Simulation summary

* BBiS4Sr (space group C2/m): r2SCAN meta-GGA minimum first-shell distance around B 1.797 Å, maximum first-shell B–neighbour separation r_max 1.801 Å